Within r²SCAN, monoclinic LaOsGeSi in No. 11 is found to have a reflectance (450 nm) of 44 %, a reflectance (550 nm) of 44 %, a reflectance (633 nm) of 43 % and a reflectance (650 nm) of 43 %.
monoclinic Ta₅Ni in No. 12 was studied in r²SCAN, where its reflectance (450 nm) equals 58 %, its reflectance (550 nm) equals 63 %, its reflectance (633 nm) equals 66 % and its reflectance (650 nm) equals 66 %.
La2Cu4SnGe3 in P-4m2 was studied in r²SCAN, where its reflectance (450 nm) equals 49 %, its reflectance (550 nm) equals 51 %, its reflectance (633 nm) equals 52 % and its reflectance (650 nm) equals 52 %.
Within r²SCAN, hexagonal Hf₄GaC₂S in No. 187 is found to have a reflectance (450 nm) of 43 %, a reflectance (550 nm) of 45 %, a reflectance (633 nm) of 51 % and a reflectance (650 nm) of 51 %.
Within r²SCAN, hexagonal PrRhIn in No. 189 is found to have a reflectance (450 nm) of 57 %, a reflectance (550 nm) of 53 %, a reflectance (633 nm) of 49 % and a reflectance (650 nm) of 48 %.
Within r²SCAN, tetragonal Y₂Rh₅GeB₂ in No. 127 is found to have a reflectance (450 nm) of 46 %, a reflectance (550 nm) of 49 %, a reflectance (633 nm) of 47 % and a reflectance (650 nm) of 47 %.
hexagonal CaPdAs in No. 187 was studied in r²SCAN, where its reflectance (450 nm) equals 41 %, its reflectance (550 nm) equals 35 %, its reflectance (633 nm) equals 32 % and its reflectance (650 nm) equals 30 %.
Within r²SCAN, rhombohedral Ca₂MgZn₃ in No. 166 is found to have a reflectance (450 nm) of 72 %, a reflectance (550 nm) of 77 %, a reflectance (633 nm) of 81 % and a reflectance (650 nm) of 80 %.
Within r²SCAN, trigonal Ag₄In₂Ga in No. 156 is found to have a reflectance (450 nm) of 78 %, a reflectance (550 nm) of 76 %, a reflectance (633 nm) of 78 % and a reflectance (650 nm) of 78 %.
orthorhombic Y₂NiAuAl₄ in No. 38 was studied in r²SCAN, where its reflectance (450 nm) equals 51 %, its reflectance (550 nm) equals 55 %, its reflectance (633 nm) equals 58 % and its reflectance (650 nm) equals 58 %.
Within r²SCAN, trigonal Ni₂ZnIn₂ in No. 164 is found to have a reflectance (450 nm) of 51 %, a reflectance (550 nm) of 48 %, a reflectance (633 nm) of 47 % and a reflectance (650 nm) of 46 %.
monoclinic Ni₄In₃Ga₂ in No. 12 was studied in r²SCAN, where its reflectance (450 nm) equals 47 %, its reflectance (550 nm) equals 51 %, its reflectance (633 nm) equals 53 % and its reflectance (650 nm) equals 53 %.
LaRhSi in P21/c was studied in r²SCAN, where its reflectance (450 nm) equals 50 %, its reflectance (550 nm) equals 51 %, its reflectance (633 nm) equals 51 % and its reflectance (650 nm) equals 50 %.
tetragonal NiRu₂Al₃ in No. 123 was studied in r²SCAN, where its reflectance (450 nm) equals 42 %, its reflectance (550 nm) equals 42 %, its reflectance (633 nm) equals 46 % and its reflectance (650 nm) equals 47 %.
Within r²SCAN, monoclinic CaIrZnAl in No. 12 is found to have a reflectance (450 nm) of 53 %, a reflectance (550 nm) of 53 %, a reflectance (633 nm) of 53 % and a reflectance (650 nm) of 54 %.
La8Ir3PtTe4 in R-3m was studied in r2SCAN+rVV10, where its reflectance (450 nm) equals 42 %, its reflectance (550 nm) equals 34 %, its reflectance (633 nm) equals 32 % and its reflectance (650 nm) equals 30 %.
monoclinic Mg₂Ir₃Zn₆ in No. 12 was studied in r²SCAN, where its reflectance (450 nm) equals 44 %, its reflectance (550 nm) equals 44 %, its reflectance (633 nm) equals 49 % and its reflectance (650 nm) equals 50 %.
Within r²SCAN, orthorhombic La₂AuGe₃ in No. 69 is found to have a reflectance (450 nm) of 43 %, a reflectance (550 nm) of 46 %, a reflectance (633 nm) of 48 % and a reflectance (650 nm) of 48 %.
Within r²SCAN, rhombohedral Ba₃Ca₂Mg₇ in No. 166 is found to have a reflectance (450 nm) of 58 %, a reflectance (550 nm) of 58 %, a reflectance (633 nm) of 60 % and a reflectance (650 nm) of 62 %.
Within r²SCAN, Ca2ZnAl2 in Immm is found to have a reflectance (450 nm) of 57 %, a reflectance (550 nm) of 63 %, a reflectance (633 nm) of 65 % and a reflectance (650 nm) of 64 %.
hexagonal LaScNiP₂ in No. 186 was studied in r²SCAN, where its reflectance (450 nm) equals 38 %, its reflectance (550 nm) equals 42 %, its reflectance (633 nm) equals 43 % and its reflectance (650 nm) equals 44 %.
hexagonal Pt₂Ge₃ in No. 194 was studied in r²SCAN, where its reflectance (450 nm) equals 62 %, its reflectance (550 nm) equals 59 %, its reflectance (633 nm) equals 61 % and its reflectance (650 nm) equals 61 %.
tetragonal ScTaSbO₆ in No. 102 was studied in r²SCAN, where its reflectance (450 nm) equals 12 %, its reflectance (550 nm) equals 21 %, its reflectance (633 nm) equals 22 % and its reflectance (650 nm) equals 21 %.
hexagonal Ti₆NiAl₂ in No. 189 was studied in r²SCAN, where its reflectance (450 nm) equals 52 %, its reflectance (550 nm) equals 54 %, its reflectance (633 nm) equals 53 % and its reflectance (650 nm) equals 54 %.